DFT results

At the r²SCAN level, the magnesium zinc nitride Mg19Zn8N18 (I4/mmm) shows a bulk modulus B of 91 GPa.
According to r²SCAN, intermetallic TiTa3Re4 (Im-3m) has a bulk modulus B of 284 GPa.